Computed values

- Sc, (111)-oriented slab, ca. 8 Å thick, outermost scandium exchanged for titanium: DFT (PBEsol) magnetic moment 1.22 μ_B/atom
- NiCoFe, (001)-oriented slab, thickness ≈ 12 Å, indices referred to the ordered cell, Pd substituted for the outermost Fe: BLYP magnetic moment 1.31 μ_B/atom
- FeMnV2 [P4/mmm, tetragonal]: r2SCAN meta-GGA (remark: doubtful) magnetic moment 0.24 μ_B/atom
- Pb2Mn2Ca [I4/mmm, tetragonal], (100) facet, 9.0 Å thick: DFT (PBE) (remark: not the ground state) magnetic moment 1.49 μ_B/atom
- HgMnSSe [P3m1, trigonal], (11-20) facet, 8.3 Å thick: DFT (PBE) magnetic moment 1.25 μ_B/atom
- NiPd, (110) film, about 8 Å thick ({100} on the underlying cubic axes), with Au for the outermost Ni: optB88-vdW magnetic moment 0.28 μ_B/atom
- Fe, (111) film, about 8 Å thick: DFT-LDA magnetic moment 2.61 μ_B/atom
- VTi2ZrHfN5 [Imm2, orthorhombic]: r2SCAN meta-GGA magnetic moment 0.16 μ_B/atom
- Ni2CoFe4 [R-3m, rhombohedral], (0001) facet, 5.7 Å thick: DFT (PBE) magnetic moment 2.13 μ_B/atom
- L21 AlMn2V, (110) facet, 4.1 Å thick: DFT (PBE) (remark: doubtful) magnetic moment 0.77 μ_B/atom
- Cr3InO4Cl4 [Pmm2, orthorhombic]: LDA+U magnetic moment 0.75 μ_B/atom
- Cu2AgCo2 [C2/m, monoclinic]: RPBE magnetic moment 0.66 μ_B/atom